DFT results

a perovskite (BaTiO3)_8 cell with Zn occupying 1 and Ta occupying 2 of the Ti positions (lowest-energy configuration found, relaxed to zero stress, space group Cm) was studied in r2SCAN+rVV10 (remark: not checked against measurements), where its average length of the bonds to titanium equals 1.948 Å, its length of the shortest bond to any titanium atom equals 1.826 Å, its CN_eff(Ti) equals 5.1, its Δr_max(Ti) from the ideal site equals 0.21 Å and its Δr_max(O) from the ideal site equals 0.15 Å.